Calculated properties

compound & symmetry & case & method & remark & electron effective mass [electron masses] \\
\hline
GaSc$_{6}$N$_{7}$ & R$\bar{3}$m & - & DFT (PBE) & doubtful: the gap is so narrow that the bands may be inverted & 0.28 \\
SnTiBa$_{2}$O$_{6}$ & Fm$\bar{3}$m & - & DFT (PBEsol) & doubtful & 0.47 \\
WSSe & - & sheet, +1% uniaxial strain in its plane, at right angles to a shortest lattice vector & RPBE & - & 0.38 \\
Mg$_{4}$GeSiO$_{8}$ & P3m1 & - & DFT (PBEsol) & - & 0.40 \\
Zn$_{3}$MgO$_{4}$ & Pmm2 & - & BLYP+D3 & - & 0.22 \\
TiHfSr$_{2}$O$_{6}$ & I4/m & - & DFT (PBE) & doubtful & 0.79 \\
ZrO$_{2}$ & Pca2$_{1}$ & - & DFT (r2SCAN) & doubtful & 1.91 \\
Li6Cl5I & Cmmm & - & DFT (PBE) & - & 0.43 \\
cotunnite (PbCl2) & Pnma & +1.5% biaxial strain in the (010) plane & DFT (PBEsol) & doubtful & 0.59 \\
PbSnO3 & P4mm & - & rev-vdW-DF2 & - & 0.26 \\
Rb5AgTe3 & P-62m & at 4 GPa & DFT (r2SCAN) & - & 0.27 \\
ZrSi$_{2}$O$_{6}$ & C222 & at 1.5 GPa & DFT (PBEsol) & - & 0.60 \\
VTaLiNaO$_{6}$ & R3 & -2.4% biaxial strain in the (11-20) plane & DFT (PBE) & - & 1.27 \\
MoWS$_{2}$Se$_{2}$ & Cm & +1.5% biaxial strain in the (100) plane, other dimensions held & PBE+D3(BJ) & doubtful & 0.75 \\
ferroelectric TaLiO$_{3}$ & R3c & +1.5% uniaxial strain along [11-20] & PW91 & - & 0.93 \\
ScGaAl2O6 & R3 & R3 order with 50% unlike pairs & DFT (PBEsol) & - & 0.45 \\
SnSi$_{2}$O$_{6}$ & C222 & -1.5% biaxial strain in the (100) plane & DFT (r2SCAN) & - & 0.63 \\
Zn$_{6}$SSe$_{5}$ & R3 & - & DFT (PBEsol) & - & 0.11 \\
K2CuBiBr6 & Fm-3m & - & RPBE & - & 0.30 \\
Ga$_{4}$P$_{2}$AsSb & I$\bar{4}$ & +1.6% biaxial strain in the (110) plane & DFT (PBE) & - & 0.06 \\
GeO & Pnma & - & optB88-vdW & doubtful & 0.42 \\
Zr$_{2}$PbSrO$_{6}$ & I4mm & on the lattice of SrPbTi2O6 & optB88-vdW & - & 0.37 \\
GeHfN2 & R-3m & - & DFT (PBE) & doubtful: the gap is so narrow that the bands may be inverted & 0.60 \\
InScYN$_{3}$ & P$\bar{3}$m1 & P-3m1 order with 33% unlike pairs & DFT (PBEsol) & - & 0.46 \\